Calculated properties

Within r2SCAN, YSc2InN4 in No. 65 (biaxially strained by -0.5% in the (001) plane) is found to have a V/N of 12.5 Å³ per atom.